Computed values

crystal & symmetry & functional & formation energy [eV/atom] \\
\hline
Au5HgSi & #123 & r2SCAN meta-GGA & 0.02 \\